Calculated properties

the gas-phase ligand exchange TaF5 + GeH4 → TaHF4 + GeH3F by transition-state theory with Eckart tunneling on ωB97M-V//ωB97X-D3(BJ) (remark: not checked against measurements) -> log10 of the reaction probability per collision (100 °C, high-pressure limit) -16.6, log10 of the reaction probability per collision (200 °C, high-pressure limit) -13.8, log10 of the reaction probability per collision (300 °C, high-pressure limit) -11.9, log10 of the reaction probability per collision (400 °C, high-pressure limit) -10.6
reaction Zr(CH3O)(MeCp)2(CH3)* → Zr(MeCp)2(CH3)* + CH3O* on Al-terminated D023-ZrAl3(110) by rev-vdW-DF2 (remark: the barrier may be too low, as DFT didn't follow the whole path) -> Zr-O distance in the transition state (breaking bond) 3.30 Å, magnitude of the transition state's imaginary frequency (rigid slab) 48 cm-1, net Bader charge on the adsorbate in the transition state -1.07 e, zero-point correction to the forward barrier -0.03 eV
wurtzite gallium mononitride in P63mc, calcium–phosphorus complex (Ca_Ga–P_N), M_tot = 0 μ_B at q = +1, M_tot = 1 μ_B at q = 0, metastable state at q = +1 by r2SCAN (remark: it has rearranged away from the named sites; from an extrapolated curve; such values missed their lab check) -> relaxation energy (charge +1, from the geometry of charge 0) 0.93 eV, relaxation energy (charge 0, from the geometry of charge +1) 2.82 eV
h-boron nitride in P63/mmc, carbon–magnesium complex (C_B–Mg_B), at the measured lattice, charge +1, spin 1/2, about C1 symmetry, nucleus: N with 3 B at 1.45 to 1.46 Å, 2.41 Å from the atom with the most spin by r2SCAN on HSE06 geometries (remark: in a test radical the isotropic part was over 25% off the all-electron value) -> isotropic ¹⁴N hyperfine coupling a 7.98 MHz, axial ¹⁴N hyperfine coupling b (A∥ = a + 2b) 2.49 MHz